Calculated properties

Within HSE, Au5Ni [No. 123] is found to have a N(E) within ~0.2 eV of EF of 0.277 states/eV per atom, a Voigt–Reuss–Hill shear modulus of 33.27 GPa, a Young's modulus E in the Hill approximation of 93.07 GPa, an elastic constant C11 of 194.3 GPa, an elastic constant C12 of 119.3 GPa and an elastic constant C13 of 144.7 GPa.

MgZr3N [No. 47] (uniaxially strained by -2.4% along [100]) was studied in GGA-PBEsol, where its N(E) within ~0.2 eV of EF equals 0.664 states/eV per atom, its ΔE vs. the undeformed cell equals 6.675 meV/atom and its uniaxial stress (+ tensile, − compressive) equals -4.463 GPa.

Within GGA-PBEsol, Sr2IrRuFe2Si4 [No. 21] is found to have a N(E) within ~0.2 eV of EF of 0.651 states/eV per atom, a degree of spin polarisation around EF of -7.94 %, a Voigt–Reuss–Hill shear modulus of 68.83 GPa, a Young's modulus E in the Hill approximation of 166.5 GPa, an isotropic Poisson ratio (VRH) of 0.209 and a longitudinal acoustic velocity (polycrystalline average) of 5.250 km s⁻¹.

LaPd2Al [No. 59] (at the lattice parameters of SrPd2Al) was studied in r²SCAN (remark: doubtful), where its N(E) within ~0.2 eV of EF equals 0.569 states/eV per atom.

Nb4W3Al [No. 47] was studied in r2SCAN+SOC, where its N(E) within ~0.2 eV of EF equals 0.509 states/eV per atom.

Within GGA-PBEsol, B2 CoGa is found to have a N(E) within ~0.2 eV of EF of 0.700 states/eV per atom and an average electron speed at the Fermi level of 2.651 10⁵ m/s.

SrZnSi [P63/mmc] was studied in HISS, where its N(E) within ~0.2 eV of EF equals 0.095 states/eV per atom.

TaPt2 [Immm] (+1.2% shear strain between [100] and [010]) was studied in TPSS, where its N(E) within ~0.2 eV of EF equals 0.521 states/eV per atom and its average electron speed at the Fermi level equals 6.075 10⁵ m/s.

Ag3BiS4 [No. 121] was studied in LDA, where its N(E) within ~0.2 eV of EF equals 0.525 states/eV per atom.

TaAgAl2 [No. 123] was studied in HISS+SOC, where its N(E) within ~0.2 eV of EF equals 0.171 states/eV per atom and its average electron speed at the Fermi level equals 6.728 10⁵ m/s.

Hf4CoSi [No. 97] was studied in WC, where its N(E) within ~0.2 eV of EF equals 1.101 states/eV per atom.

Within HSE12, rhombohedral Sb (-0.5% (11-20) biaxial strain) (remark: doubtful: the k-mesh, or the interpolation on it, may be too coarse) is found to have a N(E) within ~0.2 eV of EF of 0.043 states/eV per atom.